BiSbSe3 (Cc) was studied in PET-OMAD-S (machine-learned potential) (remark: doubtful: it relaxed to a cell whose proportions differ from the given one's by over 8%), where its formation energy equals -0.23 eV/atom.